compound	symmetry	system	method	remark	result
gaseous Sn(MeCp)2⁺	-	doublet, rearranged, cation of: bis(methylcyclopentadienyl)tin	ωB97X-D3(BJ)	-	Sn partial atomic charge (Hirshfeld) 0.49 e; Hirshfeld spin population on the Sn atom 0.03
Ir(100): Ir(C2H4)2(acac)* -> Ir(C2H4)2* + acac*	-	acac: acetylacetonate	r2SCAN+rVV10//rev-vdW-DF2	the same calculation in rev-vdW-DF2 missed its lab check; it probably has a faster way to split; DFT didn't follow the whole path	forward activation barrier from the adsorbed reactant 0.29 eV; E_TS relative to the gas-phase reactant -4.00 eV
CdF2(111)	-	reaction Cd* + pyridine(g) → Cd(py)* (py = pyridine) at a top Cd atom (originally bonded to 7 F), 1.50 nm² cell	RPBE//r2SCAN+rVV10	not checked against measurements	ΔE_uptake of the ligand -0.26 eV
a-SiO2 with 4.1 surface OH sites per nm²	-	band of the symmetric C-H stretch of CH3 bonded to N (one mode per cell) at the reacting site after the step O-H* + (O)2Hf(NEtMe)2* → (O)3Hf(NEtMe)* + HNEtMe (earlier: Hf(NEtMe)4 binds at O-H and loses NEtMe as HNEtMe, then the grafted group loses NEtMe as HNEtMe to another O-H), 1.5 nm² cell	DFT-PBEsol	not checked against measurements; one small patch, and a learned potential made the glass; the product may have lower forms; rough, from few k-points	IR intensity per cell summed over both in-plane directions 27 km/mol
amorphous gallium zinc oxide with an atomic Ga:Zn ratio of 1:1	-	O atom (of a hydroxyl; neighbours Ga at 1.89 Å (which has 4 O), Ga at 1.92 Å (4 O); H at 0.982 Å; 0.98 Å from the defect) at interstitial H (charge +1; as a hydroxyl; nearest metals Ga at 2.4 Å, Ga at 2.5 Å, Ga at 2.6 Å, Zn at 2.9 Å and Zn at 3.1 Å), 1 eV broadening, energy scale calibrated to ZnO's measured peak	r2SCAN with half a core hole	not checked against measurements; a learned potential made the glass; includes a lasting rearrangement of the glass	absorption cross-section at the only O K-edge peak 1.56 Mb
non-crystalline AlOF	-	ligand transfer F* + Ga(CH3)3 → CH3* + GaF(CH3)2, which hands CH3 to a top Al atom (originally bonded to 4 F and 2 O), 1.39 nm² cell	RPBE//r2SCAN+rVV10	not checked against measurements; one site of one small amorphous model; the starting site has a lower form	adsorption energy before reaction (negative if bound) 0.34 eV; energy change from the separated reactants to the products as adsorbed, desorption not included 1.00 eV
Bi_3/GaAs(110) (clean surface)	-	lowest form found, unreacted with the surface	DFT-PBEsol	the same calculation in r2SCAN+rVV10 missed its lab check; a cluster changed between flat and heaped in this method	cluster binding energy per atom vs. separated adatoms on the surface (positive = bound) 0.47 eV; E_(N−1) + E_1 − E_N (adsorbed clusters and isolated adatom) 0.74 eV; cluster binding energy per atom with respect to atoms in vacuum (> 0 if bound) 2.60 eV
dissociation of adsorbed CH3CH(CH3)OH to adsorbed CH3CH(CH2)OH and H on Mo(110) with 2.3 preadsorbed acetylacetonate ligands per nm²	-	1.75 nm² cell, acac: acetylacetonate	harmonic transition-state theory on r2SCAN+rVV10//rev-vdW-DF2	the same calculation in rev-vdW-DF2 missed its lab check on clean surfaces' barriers; the layer has a lower arrangement that the search missed; may be too fast, as any rise to the separated fragments isn't counted	log₁₀ of the forward rate constant k_f (s⁻¹) at 200 °C 6.0; log₁₀ of the forward rate constant k_f (s⁻¹) at 300 °C 7.2; log₁₀ of the forward rate constant k_f (s⁻¹) at 400 °C 8.0
sinoite (Si2N2O)	-	Al_Si–Al_Si pair, charge -1, spin 1/2, about C1 symmetry, nucleus: Si with 1 O at 1.63 Å and 3 N at 1.71 to 1.73 Å, 4.33 Å from the atom with the most spin	r2SCAN on HSE06 geometries	-	local spin population from Voronoi analysis 0.002 electrons
Cu_2 on clean monoclinic WO3(001)	-	lowest flat-lying form	r2SCAN+rVV10	-	minimum Cu–Cu distance within the cluster 2.60 Å; shortest distance to a surface O atom 1.84 Å; net Bader charge of the cluster 1.47 e; Σm_Hirshfeld over the cluster atoms (spin only) 0.0 μB; cluster–support adhesion energy, E_adh (gas-phase cluster fixed in the adsorbed geometry as reference, positive for binding) 4.45 eV
4H-SiC	P63mc	B on C's site next to Ge on Si's site, 4H polytype, charge +1, spin 1, on the hexagonal site of Si and the quasi-cubic site of C, about C1 symmetry, nucleus: Ge with 3 C at 1.94 to 1.96 Å and 1 B at 2.04 Å, part of the defect, 2.04 Å from the atom with the most spin	hybrid DFT (HSE06)	the ground state is unsure	local spin population from Voronoi analysis 0.085 electrons; net s-electron spin within the atom's projector augmented-wave sphere -0.001 electrons; p contribution to the site's PAW-sphere spin magnetisation 0.075 electrons; N_d↑ − N_d↓ in the atom's PAW sphere 0.016 electrons
zinc-blende GeSi	F-43m, cubic	Mg_Si defect, ordered model, neutral, 2 unpaired electrons	hybrid DFT (HSE06)	rough, as its electronic state depends on the k-points	smallest eigenvalue of the on-site force-constant matrix of Mg 5.2 eV/Å²; intermediate principal on-site spring constant k_mid of magnesium 5.2 eV/Å²; on-site IFC of Mg (stiffest axis) 8.2 eV/Å²